La6IrO12 (R-3) (ε_biax = +3% in the (0001) plane) was studied in WC, where its highest spin magnetic moment among all atomic sites equals 1.381 μB.
CsNaHgBi (R3m) was studied in HSE06 (remark: doubtful: it includes the strain energy of another functional's geometry), where its heat of formation equals -0.27 eV atom⁻¹.
Within HSE06, TaNb2Mo13 (P4/mmm) (remark: doubtful) is found to have a DOS within ~0.4 eV of EF of 0.357 states/eV per atom.
Within r²SCAN, TiPd2Ag4 (C2/m) is found to have a volume of 16.3 A^3/atom.